According to r²SCAN+rVV10, ZnAg2SiSe4 (Pc, no. 7) has a formation energy from the elements of -0.45 eV/atom. According to r²SCAN+U, Fe13O20 (P21/c) has a formation energy from the elements of -1.65 eV/atom. According to r²SCAN+rVV10, BaZrSn intermetallic (P4/nmm, no. 129) has a formation energy from the elements of -0.53 eV/atom. At the r²SCAN+rVV10 level, Pd2Se3 (palladium selenide) (Pmmn, no. 59) shows a formation energy from the elements of -0.31 eV/atom. According to DFT-r2SCAN, ScCu2Ga intermetallic (P4/mmm, no. 123) has a formation energy from the elements of -0.19 eV/atom. According to DFT-r2SCAN, MoPd (P4/nmm) (no spin) has a formation energy from the elements of -0.02 eV/atom. According to DFT-r2SCAN, KTh2N3 (potassium thorium nitride) (P-3m1, no. 164) has a formation energy from the elements of -1.45 eV/atom. At the DFT-HSE06 level, GdNaSi2N4 (Pca2_1, no. 29) shows a formation energy from the elements of -1.19 eV/atom. At the DFT-r2SCAN level, Ba2PtSe (barium platinum selenide) (R-3m, no. 166) shows a formation energy from the elements of -1.56 eV/atom. At the DFT-r2SCAN level, Fe5Co9NiSi5 (iron cobalt nickel silicide) (Imm2, no. 44) shows a formation energy from the elements of -0.39 eV/atom. At the DFT-r2SCAN level, orthorhombic perovskite lanthanum indate shows a formation energy from the elements of -2.81 eV/atom. At the r²SCAN+rVV10 level, Si2Se3S (P21) shows a formation energy from the elements of -0.56 eV/atom. At the r²SCAN+rVV10 level, Al14In16ZnSiP32 (P1, no. 1) shows a formation energy from the elements of -0.51 eV/atom. According to DFT-r2SCAN, Zr6In4C3H2 (P-3m1, no. 164) has a formation energy from the elements of -0.73 eV/atom. According to DFT-r2SCAN, gadolinium pyrosilicate (P4_12_12, no. 92) has a formation energy from the elements of -3.43 eV/atom. According to DFT-r2SCAN, Sr3B2N4 (Pm-3m, no. 221) has a formation energy from the elements of -1.28 eV/atom.